DFT results

HSEsol gives ordered V$_{2}$Te$_{0.25}$Se$_{0.75}$ (I4mm, No. 107) (remark: doubtful: it includes the strain energy of another functional's geometry) an alloy formation enthalpy from the P4/nmm parent compounds V$_{2}$Se and V$_{2}$Te of 4.229 meV atom⁻¹.